Formula  Symmetry  Case  Functional  Remark  Result
Sr₄RhAg₂  -  (110)-cut slab, about 13 Å thick (on the ordered crystal's own axes), with Na for the outermost Sr  PBEsol  -  D(E) averaged from about 0.2 eV below to about 0.2 eV above E_F 0.627 states/eV per atom
CaScAu4  -  (110) film, about 10 Å thick, with Pd for the outermost Au  HSE06  doubtful  D(E) averaged from about 0.2 eV below to about 0.2 eV above E_F 0.361 states/eV per atom
Ta6Nb5  C2/m  (100) surface, 17.6 Å film  HSE06  -  D(E) averaged from about 0.2 eV below to about 0.2 eV above E_F 0.990 states/eV per atom
Sc2Ru3In  Cmmm  (100) surface, 8.8 Å film  r2SCAN  -  D(E) averaged from about 0.2 eV below to about 0.2 eV above E_F 0.979 states/eV per atom
Y₅CuTe₄  I4/m  (110) face, 20.1 Å film  LDA  doubtful: the average over energy may be far from the value at the Fermi level itself, and can even change the other way  D(E) averaged from about 0.2 eV below to about 0.2 eV above E_F 0.505 states/eV per atom
La₅RuTe₄  I4/m  (001) face, 6.4 Å film  HSE06  -  D(E) averaged from about 0.2 eV below to about 0.2 eV above E_F 0.582 states/eV per atom
V₂MoPd  P4/mmm  -  vdW-DF3-opt2  -  D(E) averaged from about 0.2 eV below to about 0.2 eV above E_F 1.179 states/eV per atom; avg. Fermi velocity v_F 2.779 10⁵ m/s
MnFe₂Ge  F4̄3m  (110) face, 4.0 Å film  PBEsol  -  D(E) averaged from about 0.2 eV below to about 0.2 eV above E_F 0.825 states/eV per atom; spin polarization ratio near the Fermi energy -24.58 %; maximum site-projected spin moment 2.975 μB
Cu6Zn5Ge  P2/m  (001) surface, 19.1 Å film  r2SCAN  -  D(E) averaged from about 0.2 eV below to about 0.2 eV above E_F 0.276 states/eV per atom
MgAg3  -  (0001) film, about 7 Å thick  HSE06  -  D(E) averaged from about 0.2 eV below to about 0.2 eV above E_F 0.346 states/eV per atom
IrRhAl₄  C2/m  (010) face, 5.4 Å film  r2SCAN  doubtful  D(E) averaged from about 0.2 eV below to about 0.2 eV above E_F 0.577 states/eV per atom
CaCuO₂  Cmcm  -  r2SCAN  -  D(E) averaged from about 0.2 eV below to about 0.2 eV above E_F 0.170 states/eV per atom
CoPd₂  I4/mmm  (001) face, 11.1 Å film  HSE06  -  D(E) averaged from about 0.2 eV below to about 0.2 eV above E_F 0.285 states/eV per atom; spin polarization ratio near the Fermi energy -19.10 %; maximum site-projected spin moment 2.453 μB
GaAl₅  P6̄m2  (112̄0) face, 8.5 Å film  LDA  doubtful  D(E) averaged from about 0.2 eV below to about 0.2 eV above E_F 0.368 states/eV per atom
Ca₂LaY  P4mm  (110) face, 5.3 Å film  vdW-DF-cx  doubtful  D(E) averaged from about 0.2 eV below to about 0.2 eV above E_F 1.614 states/eV per atom
Ti₂Nb₂In  -  (010)-cut slab, about 11 Å thick (on the ordered crystal's own axes), with Sn for the outermost In  PBEsol  -  D(E) averaged from about 0.2 eV below to about 0.2 eV above E_F 1.170 states/eV per atom; spin polarization ratio near the Fermi energy 3.14 %; maximum site-projected spin moment 0.137 μB
Ca4In2O  I41/amd  (001) surface, 6.8 Å film  vdW-DF-cx  doubtful  D(E) averaged from about 0.2 eV below to about 0.2 eV above E_F 0.819 states/eV per atom
VPt₄  I4/m  -  WC  -  D(E) averaged from about 0.2 eV below to about 0.2 eV above E_F 1.211 states/eV per atom
Rh₃Cu₄  I4/mmm  (110) face, 5.7 Å film  PBEsol  -  D(E) averaged from about 0.2 eV below to about 0.2 eV above E_F 1.463 states/eV per atom
Zr₃SiN  Cmcm  (100) face, 6.9 Å film  MGGAC  -  D(E) averaged from about 0.2 eV below to about 0.2 eV above E_F 0.734 states/eV per atom
Ti4InGeC2  P-6m2  -  r2SCAN  -  D(E) averaged from about 0.2 eV below to about 0.2 eV above E_F 0.388 states/eV per atom
YSc2Sb3  I4/mmm  -  PBEsol  -  D(E) averaged from about 0.2 eV below to about 0.2 eV above E_F 0.178 states/eV per atom; Hill-averaged shear modulus G_H 37.30 GPa; VRH-averaged elastic modulus E 94.87 GPa; elastic stiffness c11 115.3 GPa; elastic stiffness c12 69.95 GPa; elastic stiffness c13 20.99 GPa
Y₃AgZn₂  P4/mmm  (101) face, 10.1 Å film  LDA  -  D(E) averaged from about 0.2 eV below to about 0.2 eV above E_F 1.042 states/eV per atom
ScAu2AgGa2  P-3m1  (11-20) surface, 4.4 Å film  SOGGA  -  D(E) averaged from about 0.2 eV below to about 0.2 eV above E_F 0.627 states/eV per atom